[r2SCAN meta-GGA] SmCo3Ga2 in P6/mmm: Bader partial charge averaged over Sm sites = 1.47 e, Bader partial charge averaged over Co sites = -0.39 e, Bader partial charge averaged over Ga sites = -0.15 e
[r2SCAN meta-GGA] Ba2Mg3Al in R-3m (remark: metallic, and in good metals electrons carry most of the heat): Wiedemann–Franz electronic thermal conductivity at 300 K = 11 W/mK, bulk-to-shear modulus ratio = 1.62, longitudinal wave speed c_L = 3.85 km/s, speed of sound (transverse waves) = 2.24 km/s, Debye sound velocity v_D = 2.48 km/s, Debye temperature θ_D = 234 K, κ_min = 0.46 W/mK
[r2SCAN+rVV10] trigonal ordered Mg0.5Cd0.5Se0.5S0.5 in P3m1: Bader partial charge averaged over Mg sites = 1.66 e, Bader partial charge averaged over Cd sites = 0.92 e, Bader partial charge averaged over Se sites = -1.44 e, Bader partial charge averaged over S sites = -1.13 e
[r2SCAN meta-GGA] orthorhombic CuGe2Pd3 in Ibam: principal EFG component V_zz at the Cu site = -3.22 ×10²¹ V/m², EFG asymmetry parameter η at the Cu site = 0.05, Cu NQCC (absolute value) = 17.1 MHz, highest nuclear quadrupole resonance frequency of copper = 8.57 MHz, principal EFG component V_zz at the Ge site = -5.61 ×10²¹ V/m², EFG asymmetry parameter η at the Ge site = 0.76
[r2SCAN+U] tetragonal strontium chromite: Cr NQCC (absolute value) = 23.5 MHz, highest nuclear quadrupole resonance frequency of chromium = 11.8 MHz
[r2SCAN+rVV10] Ag2HgGeTe2S2 in C2: per-atom electron population of the occupied Ge(4p) states = 2.3, per-atom electron population of the occupied Te(5s) states = 1.8, tellurium 5s band centre (filled states only, valence band top at zero) = -11.24 eV, per-atom electron population of the occupied Te(5p) states = 4.5, tellurium 5p band centre (filled states only, valence band top at zero) = -2.60 eV, per-atom electron population of the occupied S(3p) states = 4.8
[HSE06 hybrid DFT] tetragonal CdCl6CuTl2 in I4/m: maximum absolute local magnetic moment on Cu (atomic-sphere integration) = 0.66 μB
[r2SCAN meta-GGA] PtCu3Au2 in Cmmm: per-atom electron population of the occupied Pt(5d) states = 9.2, occupied Pt 5d band center relative to the Fermi level = -2.99 eV, per-atom electron population of the occupied Cu(3d) states = 9.8, occupied Cu 3d band center relative to the Fermi level = -2.43 eV, per-atom electron population of the occupied Au(5d) states = 9.7, occupied Au 5d band center relative to the Fermi level = -4.83 eV
[HSE06 hybrid DFT] orthorhombic CuFrSe3U in Cmcm: calculated minimum direct band gap = 2.22 eV
[r2SCAN meta-GGA] orthorhombic Mg4YZn2 in Cmmm: ρλ along the worst axis = 16.2 ×10⁻¹⁶ Ω m²
[HSE06 hybrid DFT] monoclinic Nb8PtS20 in C2/m: calculated band gap = 0.00 eV
[r2SCAN meta-GGA] TaPd2Pt in I4/mmm: Bader partial charge averaged over Ta sites = 1.68 e, Bader partial charge averaged over Pd sites = -0.40 e, Bader partial charge averaged over Pt sites = -0.89 e
[r2SCAN + spin-orbit coupling] hexagonal Mg14MnZn in P-6m2: MAE/V = -0.018 MJ/m³, anisotropy energy E_ani = -0.038 meV per magnetic atom, spin magnetization μ₀M = 0.14 T
[r2SCAN meta-GGA] monoclinic Ca2In3Sn4 in C2/m: unscreened Drude plasma energy = 5.64 eV, minimum principal-axis bare plasma energy ħω_p,min = 4.99 eV, first (lowest) plasmon energy = 12.19 eV, −Re(ε)/Im(ε) at a wavelength of 633 nm = 0.83, α_s (opaque sample) = 25 %, fraction of daylight transmitted by a 10-nm-thick film = 15 %
[r2SCAN meta-GGA] trigonal AgIn3Y2 in P3m1: 4d-projected local density of states at the Fermi level per eV per yttrium atom = 0.32, 4d-projected local density of states at the Fermi level per eV per silver atom = 0.028, 5s-projected local density of states at the Fermi level per eV per indium atom = 0.010, 5p-projected local density of states at the Fermi level per eV per indium atom = 0.093
[r2SCAN+rVV10] orthorhombic AlBi2Cs2Li in Ibam: electron density-of-states effective mass = 0.84 m_0, conduction-band effective DOS at 300 K = 1.9e+19 per cm³, CB1–CB2 separation = 0.01 eV, m_h* = 0.78 m_0, valence-band density-of-states effective mass = 1.2 m_0, N_V (300 K) = 3.4e+19 per cm³
[r2SCAN meta-GGA] orthorhombic Ga2LaMg in Pnma: per-atom electron population of the occupied La(5d) states = 2.2, occupied La 5d band center relative to the Fermi level = -1.58 eV, per-atom electron population of the occupied La(4f) states = 0.1, occupied La 4f band center relative to the Fermi level = -1.17 eV, per-atom electron population of the occupied Ga(4s) states = 1.2, occupied Ga 4s band center relative to the Fermi level = -6.20 eV
[r2SCAN+rVV10] monoclinic C13H9BF2N2O in Cc: E_f = -0.34 eV/atom
[r2SCAN+rVV10] hexagonal At3CsV in P6_3/mmc: spacing between the uppermost valence band and the next one of like spin = 0.00 eV
[r2SCAN meta-GGA] orthorhombic Ba3Ga9Zn2 in Immm: interband contribution to ε_2 at 0.5 eV = 91, interband contribution to ε_2 at 0.75 eV = 53, interband contribution to ε_2 at 1 eV = 39, interband contribution to ε_2 at 1.25 eV = 33, interband contribution to ε_2 at 1.5 eV = 31, interband contribution to ε_2 at 2 eV = 24
[r2SCAN+U+rVV10] monoclinic Cl5CoCsPb in C2/c: electron density-of-states effective mass = 7.9 m_0, conduction-band effective DOS at 300 K = 5.5e+20 per cm³, energy separation to the next conduction band of the same spin = 0.01 eV, m_h* = 1.9 m_0, valence-band density-of-states effective mass = 2.9 m_0, N_V (300 K) = 1.2e+20 per cm³
[r2SCAN meta-GGA] monoclinic Ga6NiRh5 in C2/m: 3d-projected local density of states at the Fermi level per eV per nickel atom = 0.38, 4d-projected local density of states at the Fermi level per eV per rhodium atom = 0.35, 4s-projected local density of states at the Fermi level per eV per gallium atom = 0.048, 4p-projected local density of states at the Fermi level per eV per gallium atom = 0.14
[r2SCAN meta-GGA] Lu2TiO5 in C2/c: modulus of elasticity in shear = 65.7 GPa, Young modulus = 174 GPa, Poisson's coefficient ν = 0.32, density ρ = 7.91 g/cc, bulk modulus = 159 GPa, universal anisotropy index A^U = 0.67
[r2SCAN meta-GGA] CaLu2S4 in Pnma: hole effective mass along the c axis = 0.35 m_0, a-axis hole effective mass = 1.4 m_0, b-axis hole mass m_h,b = 2.6 m_0
[r2SCAN meta-GGA] tetragonal As3Ba2Pt4Zn in P-4m2: mean ε2 over 800–2500 nm (interband only, no Drude term) = 20
[r2SCAN meta-GGA] tetragonal AsCoO3ScSr2 in P4/nmm: Bader partial charge averaged over Sr sites = 1.55 e, Bader partial charge averaged over Co sites = 0.08 e, Bader partial charge averaged over Sc sites = 1.99 e, Bader partial charge averaged over As sites = -0.80 e, Bader partial charge averaged over O sites = -1.46 e
[r2SCAN + spin-orbit coupling] CsZn2HP2O8 in Cmce: magnitude of the valence-band spin splitting = 0.00 meV, valence-band spin-splitting strength α_v = 0.00 eV Å, spin splitting Δ_CB = 0.00 meV, spin-splitting parameter α of the conduction band = 0.00 eV Å
[r2SCAN meta-GGA] triclinic Ni3Pt2 in P-1: modulus of elasticity in shear = 86.3 GPa, Young modulus = 229 GPa, Poisson's coefficient ν = 0.33, density ρ = 14.8 g/cc, bulk modulus = 219 GPa, universal anisotropy index A^U = 0.61
[r2SCAN+rVV10] CsRbSiOSeS in C2/m: Rb NQCC (absolute value) = 13.3 MHz, highest nuclear quadrupole resonance frequency of rubidium = 6.67 MHz, principal EFG component V_zz at the Si site = 3.23 ×10²¹ V/m², EFG asymmetry parameter η at the Si site = 0.37, principal EFG component V_zz at the O site = 6.57 ×10²¹ V/m², EFG asymmetry parameter η at the O site = 0.79
[r2SCAN meta-GGA] orthorhombic AlGa2Mo12Si in Pmmm: per-atom electron population of the occupied Al(3p) states = 2.2, occupied Al 3p band center relative to the Fermi level = -3.29 eV, per-atom electron population of the occupied Si(3p) states = 2.8, occupied Si 3p band center relative to the Fermi level = -4.29 eV
[r2SCAN meta-GGA] orthorhombic BrLi7N2 in Cmmm: electron density-of-states effective mass = 0.37 m_0, conduction-band effective DOS at 300 K = 5.7e+18 per cm³, CB1–CB2 separation = 1.90 eV, m_h* = 1.8 m_0, valence-band density-of-states effective mass = 2.7 m_0, N_V (300 K) = 1.1e+20 per cm³
[r2SCAN meta-GGA] VWFe2 in P4/mmm: reflectivity at 450 nm = 50 %, reflectivity at 550 nm = 49 %, reflectivity at 633 nm = 58 %, reflectivity at 650 nm = 60 %